Q: What does r2SCAN give for SnV4S8 in F-43m (remark: without LO-TO splitting)?
A: The maximum zone-center phonon frequency (no LO-TO splitting) is 415 cm^-1.

Task: estimate the r2SCAN result for RuB in P-6m2 (remark: without LO-TO splitting).
Answer: maximum zone-center phonon frequency (no LO-TO splitting) 544 cm^-1

Task: estimate the r2SCAN result for Al2GeO4(OH)2 in C2/c (remark: without LO-TO splitting).
Answer: maximum zone-center phonon frequency (no LO-TO splitting) 3706 cm^-1

Q: What does r2SCAN give for calcium ferrite-type CaAl2O4 in Pnma (remark: without LO-TO splitting)?
A: The maximum zone-center phonon frequency (no LO-TO splitting) is 794 cm^-1.

Q: What does r²SCAN+U give for monoclinic Ti2V2O7 in #12 (remark: has imaginary modes; without LO-TO splitting)?
A: The maximum zone-center phonon frequency (no LO-TO splitting) is 913 cm^-1.

Q: What does r²SCAN+rVV10 give for triclinic SrAs2S4 in #1 (remark: without LO-TO splitting)?
A: The maximum zone-center phonon frequency (no LO-TO splitting) is 414 cm^-1.

Task: estimate the r2SCAN result for BaIn(BO3)F2 in P63/m (remark: without LO-TO splitting).
Answer: maximum zone-center phonon frequency (no LO-TO splitting) 1279 cm^-1

Q: What does r²SCAN+rVV10 give for rhombohedral LiC3O3N3H3Cl in #160 (remark: has imaginary modes; without LO-TO splitting)?
A: The maximum zone-center phonon frequency (no LO-TO splitting) is 3201 cm^-1.

Q: What does r²SCAN+rVV10 give for anticotunnite Cs2S (remark: without LO-TO splitting)?
A: The maximum zone-center phonon frequency (no LO-TO splitting) is 187 cm^-1.

Task: estimate the r2SCAN result for Ca2WO5 in P21/c (remark: has imaginary modes; without LO-TO splitting).
Answer: maximum zone-center phonon frequency (no LO-TO splitting) 875 cm^-1

Q: What does r2SCAN give for trigonal Mg2CdO3 in #164 (remark: without LO-TO splitting)?
A: The maximum zone-center phonon frequency (no LO-TO splitting) is 600 cm^-1.

Q: What does r2SCAN give for Nb2CS MAX phase (remark: without LO-TO splitting)?
A: The maximum zone-center phonon frequency (no LO-TO splitting) is 643 cm^-1.

Q: What does r²SCAN+U give for tetragonal CrSnAsO6 in #102 (remark: without LO-TO splitting)?
A: The maximum zone-center phonon frequency (no LO-TO splitting) is 815 cm^-1.

Q: What does r²SCAN+rVV10 give for rhombohedral Rb3Sc3ThTe8 in #166 (remark: without LO-TO splitting)?
A: The maximum zone-center phonon frequency (no LO-TO splitting) is 234 cm^-1.

Q: What does r2SCAN give for L10 MgIn (remark: without LO-TO splitting)?
A: The maximum zone-center phonon frequency (no LO-TO splitting) is 201 cm^-1.

Task: estimate the r²SCAN+rVV10 result for tetragonal Li2HgBr4 in #82 (remark: without LO-TO splitting).
Answer: maximum zone-center phonon frequency (no LO-TO splitting) 352 cm^-1